First-principles data

Compound; Case; Theory; Remark; Result
reaction cyclo[C(C(C)(CH))CHCHC(CH2)CHCH]* → cyclo[C(CC)CHCHC(CH2)CHCH]* + CH* on Ru(0001); -; harmonic transition-state theory on r2SCAN+rVV10//rev-vdW-DF2; the same calculation in rev-vdW-DF2 missed its lab check on barriers; "log10 of the forward rate constant in s⁻¹ (200 °C) 3.9; log10 of the forward rate constant in s⁻¹ (300 °C) 5.6; log10 of the forward rate constant in s⁻¹ (400 °C) 6.8; log10 of the backward rate constant in s⁻¹ (300 °C, per site at unit coverages) 2.1"
the reaction CH2CHC* → CH2CC* + H* on Al-terminated Al3Ti(110); -; harmonic transition-state theory on rev-vdW-DF2; this method missed its lab check on barriers; "log10 of the forward rate constant in s⁻¹ (200 °C) 2.6; log10 of the forward rate constant in s⁻¹ (300 °C) 4.6; log10 of the forward rate constant in s⁻¹ (400 °C) 5.9; log10 of the backward rate constant in s⁻¹ (300 °C, per site at unit coverages) 7.4"
dissociation of adsorbed SiICH3 into SiCH3* and I* on Si-terminated Mo3Si(110); -; harmonic transition-state theory on RPBE//rev-vdW-DF2; -; "log10 of the forward rate constant in s⁻¹ (200 °C) 12.0; log10 of the forward rate constant in s⁻¹ (300 °C) 12.1; log10 of the forward rate constant in s⁻¹ (400 °C) 12.2; log10 of the backward rate constant in s⁻¹ (300 °C, per site at unit coverages) 9.8"
the reaction Cu(hfac)2* → Cu(CF3C(O)CC(CF3)O)(hfac)* + H* on Al-terminated θ-CuAl2(001); hfac: hexafluoroacetylacetonate; harmonic transition-state theory on optB88-vdW//rev-vdW-DF2; "the same calculation in rev-vdW-DF2 missed its lab check on barriers; the surface itself rearranges; it probably has a faster way to split"; "log10 of the forward rate constant in s⁻¹ (200 °C) -7.6; log10 of the forward rate constant in s⁻¹ (300 °C) -4.0; log10 of the forward rate constant in s⁻¹ (400 °C) -1.4; log10 of the backward rate constant in s⁻¹ (300 °C, per site at unit coverages) 0.5; log10 of the reaction probability per collision from the gas (300 °C) 0.0"
elementary step SiClCH3* + * → CH3* + SiCl* on Ni(111); -; harmonic transition-state theory on optB88-vdW//rev-vdW-DF2; the same calculation in rev-vdW-DF2 missed its lab check on barriers; "log10 of the forward rate constant in s⁻¹ (200 °C) 3.5; log10 of the forward rate constant in s⁻¹ (300 °C) 5.0; log10 of the forward rate constant in s⁻¹ (400 °C) 6.1; log10 of the backward rate constant in s⁻¹ (300 °C, per site at unit coverages) 6.9"
reaction Ta((CH3)3CN)(N(CH3)2)2(NH)* → Ta((CH3)3CN)(N(CH3)2)2* + NH* on N-terminated ε-TaN(10-11); -; harmonic transition-state theory on RPBE//rev-vdW-DF2; -; "log10 of the forward rate constant in s⁻¹ (200 °C) -0.1; log10 of the forward rate constant in s⁻¹ (300 °C) 1.9; log10 of the forward rate constant in s⁻¹ (400 °C) 3.4; log10 of the backward rate constant in s⁻¹ (300 °C, per site at unit coverages) -4.7"
the reaction Rh(cod)* → Rh* + cod* on Rh(211); cod: 1,5-cyclooctadiene; harmonic transition-state theory on optB88-vdW//rev-vdW-DF2; "the same calculation in rev-vdW-DF2 missed its lab check on barriers; DFT didn't follow the whole path"; "log10 of the forward rate constant in s⁻¹ (200 °C) -2.6; log10 of the forward rate constant in s⁻¹ (300 °C) 0.0; log10 of the forward rate constant in s⁻¹ (400 °C) 1.8; log10 of the backward rate constant in s⁻¹ (300 °C, per site at unit coverages) 1.8"
elementary step Al(CH3)Br2* + * → AlBr2* + CH3* on Mo(111); -; harmonic transition-state theory on RPBE//rev-vdW-DF2; -; "log10 of the forward rate constant in s⁻¹ (200 °C) 6.0; log10 of the forward rate constant in s⁻¹ (300 °C) 7.1; log10 of the forward rate constant in s⁻¹ (400 °C) 7.9; log10 of the backward rate constant in s⁻¹ (300 °C, per site at unit coverages) 7.7; log10 of the reaction probability per collision from the gas (300 °C) 0.0"